First-principles data

Formula  Space group  lab value  Functional  Formation energy [eV/atom]
hexagonal NiSn  P6_3/mmc  NiSn (phase not stated): formation enthalpy -62.7 kJ/mol (298 K)  DFT-PBE  -0.2
TmIr4B4  P42/n  -  DFT-PBE  -0.5
tetragonal ScFe2Ge2  I4/mmm  -  DFT-PBE  -0.4
monoclinic K4BaF6  C2/m  -  DFT-HSE06  -3.1
SrCa2BiN  Pmma  -  DFT-r2SCAN  -1.2
cubic CaMn4Pd3O12  Im-3  -  DFT-PBE  -1.4
GdCuGa3  I4mm  -  DFT-r2SCAN  -0.5
orthorhombic LiMg2InSe4  Pmn2_1  -  r2SCAN+rVV10  -1.2
monoclinic V2NF  P2_1/c  -  DFT-r2SCAN  -1.4
KCu3Cd(CN)6  R3  -  DFT-r2SCAN  0.2
4H-SiC  P63mc  formation enthalpy -66.6 kJ/mol, or -0.345 eV/atom (4H)  DFT-r2SCAN  -0.3
ZrSCl  I-4m2  -  DFT-r2SCAN  -1.9
rhombohedral FeV(BO3)2  R-3  -  DFT-PBE  -2.1
orthorhombic Y3Np2Au2In4  Pbam  -  DFT-r2SCAN  -0.7
monoclinic CaCuScS3  P2_1/m  -  HSEsol  -1.8
cubic Ni2BeP  Fm-3m  -  DFT-r2SCAN  -0.3